When nickel perchlorate in Pa-3, No. 205 is calculated with r2SCAN+U, the bulk modulus K is 45 GPa.
When CuCdPtO4 in P2/m, No. 10 is calculated with r2SCAN+rVV10, the bulk modulus K is 140 GPa.